First-principles data

Crystal  Space group  Case  Functional  Remark  Result
C2SiZr  P3m1  neutral carbon vacancy defect (VC) (4-fold site), 36-atom simulation cell  DFT-r2SCAN  -  average displacement of first-nearest-neighbor atoms away from the defect site -0.161 Å; maximum displacement of a host atom from its unrelaxed position 0.254 Å
AlBa3O9Sn2  P-3m1  neutral barium vacancy defect (VBa) (site 1 of 2), 30-atom simulation cell  DFT-r2SCAN  -  average displacement of first-nearest-neighbor atoms away from the defect site 0.030 Å; maximum displacement of a host atom from its unrelaxed position 0.089 Å
Co6Hf2Si6Zr  C2/m  neutral cobalt-on-silicon antisite (CoSi) (site 1 of 3), 30-atom simulation cell  DFT-r2SCAN  -  average displacement of first-nearest-neighbor atoms away from the defect site -0.031 Å; maximum displacement of a host atom from its unrelaxed position 0.075 Å
Mo3V4  R-3m  neutral molybdenum vacancy defect (Va_{Mo}) (next to 8 V), 28-atom simulation cell  DFT-r2SCAN  -  average displacement of first-nearest-neighbor atoms away from the defect site -0.032 Å; maximum displacement of a host atom from its unrelaxed position 0.037 Å
Ga4Ni3RuY2  P-4m2  neutral ruthenium-on-yttrium antisite (RuY), 30-atom simulation cell  DFT-r2SCAN  -  average displacement of first-nearest-neighbor atoms away from the defect site -0.047 Å; maximum displacement of a host atom from its unrelaxed position 0.417 Å
SrCuF4  I4/mcm  neutral Cu vacancy, 24-atom cell  DFT-r2SCAN  -  average displacement of first-nearest-neighbor atoms away from the defect site 0.267 Å; maximum displacement of a host atom from its unrelaxed position 1.044 Å
BaIn2Sb  P4mm  neutral Sb-on-In antisite, 32-atom cell  DFT-r2SCAN  -  average displacement of first-nearest-neighbor atoms away from the defect site 0.089 Å; maximum displacement of a host atom from its unrelaxed position 0.285 Å
Al4Nb2Ni3Ru3  P1  neutral aluminum vacancy defect (VAl) (next to 5 Al, 1 Nb, 4 Ni and 4 Ru), 36-atom simulation cell  DFT-r2SCAN  doubtful: a label or description may not fit the structure that was computed  average displacement of first-nearest-neighbor atoms away from the defect site 0.003 Å
F2Fe2OS2Sr2  I4/mmm  neutral oxygen vacancy defect (VO), 36-atom simulation cell  DFT-PBEsol  -  average displacement of first-nearest-neighbor atoms away from the defect site -0.187 Å; maximum displacement of a host atom from its unrelaxed position 0.187 Å
Ta7W5  Cmmm  neutral tungsten-on-tantalum antisite (WTa) (next to 8 Ta), 24-atom simulation cell  DFT-r2SCAN  -  average displacement of first-nearest-neighbor atoms away from the defect site -0.027 Å; maximum displacement of a host atom from its unrelaxed position 0.027 Å
CoCr2SSe3  P1  neutral selenium vacancy defect (VSe) (site 2 of 3), 28-atom simulation cell  DFT-PBEsol  doubtful  average displacement of first-nearest-neighbor atoms away from the defect site 0.192 Å; maximum displacement of a host atom from its unrelaxed position 0.258 Å
MgZn7S5Se3  Cm  neutral S vacancy (site 2 of 5), 32-atom cell  DFT-r2SCAN  -  average displacement of first-nearest-neighbor atoms away from the defect site -0.103 Å; maximum displacement of a host atom from its unrelaxed position 0.757 Å
Hg2Se3Zn  P3m1  neutral mercury vacancy defect (VHg) (site 1 of 2), 24-atom simulation cell  DFT-r2SCAN  -  average displacement of first-nearest-neighbor atoms away from the defect site -0.229 Å; maximum displacement of a host atom from its unrelaxed position 0.268 Å
Li2Se4SnSr  I-42m  neutral strontium-on-lithium antisite (SrLi), 32-atom simulation cell  DFT-r2SCAN  -  average displacement of first-nearest-neighbor atoms away from the defect site 0.172 Å; maximum displacement of a host atom from its unrelaxed position 0.459 Å
Mn3Fe8Si5  Pm-3m  neutral Si-on-Fe antisite, 32-atom cell  DFT-r2SCAN  doubtful  average displacement of first-nearest-neighbor atoms away from the defect site 0.012 Å; maximum displacement of a host atom from its unrelaxed position 0.178 Å
NbTaTi  P3m1  neutral tantalum-on-niobium antisite (TaNb), 27-atom simulation cell  DFT-r2SCAN  -  average displacement of first-nearest-neighbor atoms away from the defect site 0.010 Å; maximum displacement of a host atom from its unrelaxed position 0.020 Å
Ni2PdPt  Cm  neutral platinum vacancy defect (VPt), 36-atom simulation cell  DFT-r2SCAN  -  average displacement of first-nearest-neighbor atoms away from the defect site -0.075 Å; maximum displacement of a host atom from its unrelaxed position 0.115 Å
MoNiB2  Pnma  neutral Ni-on-Mo antisite, 32-atom cell  DFT-r2SCAN  -  average displacement of first-nearest-neighbor atoms away from the defect site -0.022 Å; maximum displacement of a host atom from its unrelaxed position 0.080 Å
CaNbPd6  P4/mmm  neutral palladium vacancy defect (VPd) (next to 4 Nb and 8 Pd), 32-atom simulation cell  DFT-r2SCAN  -  average displacement of first-nearest-neighbor atoms away from the defect site -0.063 Å; maximum displacement of a host atom from its unrelaxed position 0.099 Å
Al3NAsSb  Cm  neutral N vacancy (site 1 of 2), 36-atom cell  DFT-PBEsol  -  average displacement of first-nearest-neighbor atoms away from the defect site -0.058 Å; maximum displacement of a host atom from its unrelaxed position 0.791 Å
As3Ga6P2Sb  Pmm2  neutral phosphorus vacancy defect (VP), 24-atom simulation cell  DFT-r2SCAN  -  average displacement of first-nearest-neighbor atoms away from the defect site -0.180 Å; maximum displacement of a host atom from its unrelaxed position 0.835 Å
NaZr2AsTe2  R-3m  neutral As vacancy, 24-atom cell  DFT-r2SCAN  -  average displacement of first-nearest-neighbor atoms away from the defect site 0.018 Å; maximum displacement of a host atom from its unrelaxed position 0.076 Å
CdPbS3Sn  P3m1  neutral cadmium-on-lead antisite (CdPb), 24-atom simulation cell  DFT-HSE06  -  average displacement of first-nearest-neighbor atoms away from the defect site -0.146 Å; maximum displacement of a host atom from its unrelaxed position 0.200 Å
Mo2ReSe8Ta  Pmm2  neutral selenium vacancy defect (VSe) (next to 1 Mo and 2 Ta), 24-atom simulation cell  r2SCAN+rVV10  -  average displacement of first-nearest-neighbor atoms away from the defect site -0.125 Å; maximum displacement of a host atom from its unrelaxed position 0.169 Å
Cr2MnO8Te  Cmmm  neutral oxygen vacancy defect (VO) (next to 2 Cr and 1 Te), 24-atom simulation cell  DFT-r2SCAN  not the ground state  average displacement of first-nearest-neighbor atoms away from the defect site 0.001 Å; maximum displacement of a host atom from its unrelaxed position 0.147 Å
Lu2O5Ti  P2_1/m  neutral oxygen vacancy defect (VO) (next to 2 Lu and 2 Ti), 32-atom simulation cell  DFT-r2SCAN  -  average displacement of first-nearest-neighbor atoms away from the defect site 0.078 Å; maximum displacement of a host atom from its unrelaxed position 0.144 Å
Co4O8Sr  R-3m  neutral oxygen vacancy defect (VO) (site 1 of 2), 26-atom simulation cell  DFT-r2SCAN  -  average displacement of first-nearest-neighbor atoms away from the defect site 0.026 Å; maximum displacement of a host atom from its unrelaxed position 0.067 Å
Si8C7Ge  Pmm2  neutral C vacancy (site 3 of 5), 32-atom cell  DFT-r2SCAN  -  average displacement of first-nearest-neighbor atoms away from the defect site -0.005 Å; maximum displacement of a host atom from its unrelaxed position 0.232 Å
Ge3Si4Sn5  P1  neutral silicon vacancy defect (VSi) (next to 2 Ge, 1 Si and 1 Sn), 24-atom simulation cell  DFT-r2SCAN  -  average displacement of first-nearest-neighbor atoms away from the defect site -0.472 Å; maximum displacement of a host atom from its unrelaxed position 1.981 Å
MoSiV2  P4_2/mmc  neutral silicon-on-vanadium antisite (Si_{V}), 32-atom simulation cell  DFT-r2SCAN  -  average displacement of first-nearest-neighbor atoms away from the defect site 0.022 Å; maximum displacement of a host atom from its unrelaxed position 0.073 Å
Ca2Ga4InZn3  P-4m2  neutral gallium-on-zinc antisite (GaZn) (8-fold site), 30-atom simulation cell  DFT-r2SCAN  -  average displacement of first-nearest-neighbor atoms away from the defect site 0.021 Å; maximum displacement of a host atom from its unrelaxed position 0.041 Å
MoS8WZr2  Pmm2  neutral sulfur vacancy defect (VS) (next to 1 W and 2 Zr), 24-atom simulation cell  r2SCAN+D3(BJ)  -  average displacement of first-nearest-neighbor atoms away from the defect site 0.181 Å; maximum displacement of a host atom from its unrelaxed position 0.410 Å